Calculated properties

r2SCAN meta-GGA run on corundum (Al₂O₃), phosphorus substitutional on aluminum (P_Al), charge -4 finished: Q_Al (Bader, single atom at r = 3.1 Å from the defect centre) = 2.50 e, Q_O (Bader, single atom at r = 4.8 Å from the defect centre) = -1.65 e
r2SCAN on r2SCAN+rVV10 geometries run on bare AlN(10-10), surface Al atom (bonded to H and 3 N; 0.1 Å above the adsorbate-free surface's top heavy atom) beside reacted SiH4 (split into SiH3 (on N) and H (on Al)), coverage 1.08 per nm² (remark: other products may be lower) finished: Al Bader charge (ground state) = 2.36 e, atoms-in-molecules (AIM) charge on Al with the core vacancy present and its charge counted = 2.54 e
r2SCAN meta-GGA run on RuAl in Pm-3m finished: Bader charge of Al (on the site beside 8 Ru and 6 Al) = 2.04 e, Bader charge of Ru (on the site beside 8 Al and 6 Ru) = -2.04 e
r2SCAN on r2SCAN+rVV10 geometries run on bare NiAl(110), surface Al atom (bonded to 6 Ni and 2 Al, and to Ga of the adsorbate; 0.2 Å above the adsorbate-free surface's top heavy atom) beside intact adsorbed GaEt3, coverage 1.08 per nm² (remark: at best metastable, as a reacted form is lower) finished: Al Bader charge (ground state) = 1.71 e, atoms-in-molecules (AIM) charge on Al with the core vacancy present and its charge counted = 0.18 e
r2SCAN on r2SCAN+rVV10 geometries run on OH-terminated α-cristobalite SiO₂(101) bearing 4.9 single Si–OH groups per square nanometer, Al atom (in C9H23Al2O2; bonded to 2 O and C, and to O of the surface) of the adsorbed product of the step O-SiMe3* + [AlMe2(OiPr)]2 → O-Al2Me3(OiPr)2* + SiMe4 (earlier: SiMe3(NMe2) binds at O-H and loses NMe2 as HNMe2), coverage 0.61 per nm² (remark: the product may have lower forms) finished: Al Bader charge (ground state) = 2.42 e, atoms-in-molecules (AIM) charge on Al with the core vacancy present and its charge counted = 2.77 e, adsorbate's uptake of Bader electrons in response to core ionisation (overstates the charge transfer) = 0.15